## Al3CoLu2 (P6_3/mmc)
r2SCAN meta-GGA results
Al 3p orbital occupancy per atom: 2.4
centroid of the occupied Al 3p PDOS (EF = 0): -3.14 eV

## HfAu9 (C2/m)
r2SCAN meta-GGA results
Hf 5d orbital occupancy per atom: 3.1
centroid of the occupied Hf 5d PDOS (EF = 0): -3.54 eV
Au 5d orbital occupancy per atom: 9.7
centroid of the occupied Au 5d PDOS (EF = 0): -4.61 eV

## BaBi2InZn (C2/m)
r2SCAN+rVV10 results
In 5p orbital occupancy per atom: 2.0
Bi 6s orbital occupancy per atom: 1.8
centroid of the occupied Bi 6s PDOS (EF = 0): -10.99 eV
Bi 6p orbital occupancy per atom: 4.0
centroid of the occupied Bi 6p PDOS (EF = 0): -2.56 eV

## quadruple perovskite Cu3O12PrRu4
r2SCAN+U results
Pr 5d orbital occupancy per atom: 1.2
centroid of the occupied Pr 5d PDOS (EF = 0): -4.97 eV
Cu 3d orbital occupancy per atom: 9.3
centroid of the occupied Cu 3d PDOS (EF = 0): -4.06 eV
Ru 4d orbital occupancy per atom: 6.0
centroid of the occupied Ru 4d PDOS (EF = 0): -3.64 eV

## CuFe4Mo (F-43m)
r2SCAN meta-GGA results
Mo 4d orbital occupancy per atom: 5.4
centroid of the occupied Mo 4d PDOS (EF = 0): -2.92 eV
Fe 3d orbital occupancy per atom: 6.8
centroid of the occupied Fe 3d PDOS (EF = 0): -2.64 eV
Cu 3d orbital occupancy per atom: 9.7
centroid of the occupied Cu 3d PDOS (EF = 0): -3.10 eV

## B6Ga3Ni20 (Fm-3m)
r2SCAN meta-GGA results
B 2p orbital occupancy per atom: 2.8
centroid of the occupied B 2p PDOS (EF = 0): -4.86 eV

## Ca3CuPt8 (R3m)
r2SCAN meta-GGA results
Pt 5d orbital occupancy per atom: 9.1
centroid of the occupied Pt 5d PDOS (EF = 0): -3.33 eV
Cu 3d orbital occupancy per atom: 9.9
centroid of the occupied Cu 3d PDOS (EF = 0): -2.05 eV

## Ge2Pd8Pt (C2/m)
r2SCAN meta-GGA results
Pd 4d orbital occupancy per atom: 9.3
centroid of the occupied Pd 4d PDOS (EF = 0): -2.87 eV
Pt 5d orbital occupancy per atom: 9.0
centroid of the occupied Pt 5d PDOS (EF = 0): -2.61 eV
Ge 4s orbital occupancy per atom: 1.4
centroid of the occupied Ge 4s PDOS (EF = 0): -9.51 eV

## NbNiTe5 (Cmcm)
r2SCAN+rVV10 results
Te 5p orbital occupancy per atom: 4.1
centroid of the occupied Te 5p PDOS (EF = 0): -3.13 eV

## Y2Ir3Ge4 (Cmce)
r2SCAN meta-GGA results
Ge 4p orbital occupancy per atom: 2.8
centroid of the occupied Ge 4p PDOS (EF = 0): -3.88 eV

## Au6Hf2Zr (C2/m)
r2SCAN meta-GGA results
Hf 5d orbital occupancy per atom: 3.1
centroid of the occupied Hf 5d PDOS (EF = 0): -3.06 eV
Zr 4d orbital occupancy per atom: 3.1
centroid of the occupied Zr 4d PDOS (EF = 0): -3.11 eV
Au 5d orbital occupancy per atom: 9.5
centroid of the occupied Au 5d PDOS (EF = 0): -5.35 eV

## Pd2PtRhV2 (Pmc2_1)
r2SCAN meta-GGA results
V 3d orbital occupancy per atom: 3.7
centroid of the occupied V 3d PDOS (EF = 0): -2.05 eV
Rh 4d orbital occupancy per atom: 8.3
centroid of the occupied Rh 4d PDOS (EF = 0): -3.03 eV
Pd 4d orbital occupancy per atom: 9.2
centroid of the occupied Pd 4d PDOS (EF = 0): -3.47 eV

## C6H8ClN3O5 (P-1)
r2SCAN+rVV10 results
N 2p orbital occupancy per atom: 3.2
DOS-weighted average of E − E_VBM over occupied N 2p states: -5.82 eV
Cl 3p orbital occupancy per atom: 1.4
DOS-weighted average of E − E_VBM over occupied Cl 3p states: -7.61 eV

## BaCCuF2O3 (P6_3/m)
r2SCAN+U results
O 2p orbital occupancy per atom: 4.9
DOS-weighted average of E − E_VBM over occupied O 2p states: -3.56 eV
F 2p orbital occupancy per atom: 5.8
DOS-weighted average of E − E_VBM over occupied F 2p states: -3.26 eV

## BaCuSb2 (P4/nmm)
r2SCAN+rVV10 results
Sb 5p orbital occupancy per atom: 4.0
centroid of the occupied Sb 5p PDOS (EF = 0): -2.27 eV

## ordered Sr0.5Ca0.5Pd (P4/mmm)
r2SCAN meta-GGA results
Pd 4d orbital occupancy per atom: 9.7
centroid of the occupied Pd 4d PDOS (EF = 0): -2.46 eV

## Cu3Mg2Sc (P4/mmm)
r2SCAN meta-GGA results
Sc 3d orbital occupancy per atom: 2.1
centroid of the occupied Sc 3d PDOS (EF = 0): -1.97 eV
Cu 3d orbital occupancy per atom: 9.8
centroid of the occupied Cu 3d PDOS (EF = 0): -3.25 eV

## Au2RbSbSe4 (I222)
r2SCAN+rVV10 results
Rb 4p orbital occupancy per atom: 6.0
DOS-weighted average of E − E_VBM over occupied Rb 4p states: -10.70 eV
Au 5d orbital occupancy per atom: 9.6
DOS-weighted average of E − E_VBM over occupied Au 5d states: -3.16 eV
Sb 5s orbital occupancy per atom: 1.5
DOS-weighted average of E − E_VBM over occupied Sb 5s states: -10.66 eV

## La2OYZr (P4/mmm)
r2SCAN+rVV10 results
Zr 4d orbital occupancy per atom: 2.8
centroid of the occupied Zr 4d PDOS (EF = 0): -0.92 eV
O 2p orbital occupancy per atom: 4.8
centroid of the occupied O 2p PDOS (EF = 0): -5.25 eV

## Rb3PuF6 (P21/c)
r2SCAN+U results
Rb 4p orbital occupancy per atom: 6.0
DOS-weighted average of E − E_VBM over occupied Rb 4p states: -11.18 eV
Pu 6d orbital occupancy per atom: 1.0
DOS-weighted average of E − E_VBM over occupied Pu 6d states: -5.50 eV
Pu 5f orbital occupancy per atom: 5.2
DOS-weighted average of E − E_VBM over occupied Pu 5f states: -0.38 eV

## Sc3Ir5Si2 (P4/mbm)
r2SCAN meta-GGA results
Sc 3d orbital occupancy per atom: 1.8
centroid of the occupied Sc 3d PDOS (EF = 0): -2.60 eV
Ir 5d orbital occupancy per atom: 8.1
centroid of the occupied Ir 5d PDOS (EF = 0): -3.20 eV
Si 3p orbital occupancy per atom: 2.8
centroid of the occupied Si 3p PDOS (EF = 0): -5.28 eV

## BaIn3Mg2 (P6_3/mmc)
r2SCAN meta-GGA results
Ba 5p orbital occupancy per atom: 6.0
centroid of the occupied Ba 5p PDOS (EF = 0): -13.92 eV
In 5s orbital occupancy per atom: 1.6
centroid of the occupied In 5s PDOS (EF = 0): -5.15 eV
In 5p orbital occupancy per atom: 2.7
centroid of the occupied In 5p PDOS (EF = 0): -2.18 eV

## C3N6Sc2 (R-3c)
r2SCAN meta-GGA results
Sc 3d orbital occupancy per atom: 1.3
DOS-weighted average of E − E_VBM over occupied Sc 3d states: -3.29 eV
C 2p orbital occupancy per atom: 1.9
DOS-weighted average of E − E_VBM over occupied C 2p states: -4.47 eV
N 2p orbital occupancy per atom: 4.0
DOS-weighted average of E − E_VBM over occupied N 2p states: -3.08 eV

## C12H12O6P2Pb (C2/c)
r2SCAN+rVV10 results
C 2p orbital occupancy per atom: 2.9
DOS-weighted average of E − E_VBM over occupied C 2p states: -3.72 eV
P 3p orbital occupancy per atom: 1.3
DOS-weighted average of E − E_VBM over occupied P 3p states: -5.26 eV
O 2p orbital occupancy per atom: 5.0
DOS-weighted average of E − E_VBM over occupied O 2p states: -2.84 eV